According to r²SCAN+rVV10, Pnma YF3(010) on F-43m CdSe(110) has an ideal work of separation of 0.375 J/m2, a minimum distance across the interface d_min of 2.53 Å and a potential step due to the interface dipole of 0.0229 eV.
At the r²SCAN+rVV10 level, orthorhombic SiS2(100) deposited on rhombohedral Sb2Te3(0001) shows an ideal work of separation of 0.136 J/m2, a minimum distance across the interface d_min of 3.74 Å and a potential step due to the interface dipole of -0.0608 eV.